Simulation summary

r2SCAN predicts that a freestanding 1.82 nm (110) film of nickel monoaluminide (NiAl) in Pm-3m, #221 (9 atomic layers, with 8.6 H atoms/nm² adsorbed in an ordered layer on the top face, 300 K, current along [001]) (remark: not checked against measurements) has a ballistic conductance per width of 18.4 G₀/nm, a ballistic conductance per cross-sectional area of 0.784 ×10¹⁵ S/m², a ratio to the bulk's ballistic conductance per area of 0.794, a ratio to the bulk's conductivity (at the same constant relaxation time) of 0.615 and a ratio to the clean film's ballistic conductance (along the same crystal direction) of 0.803.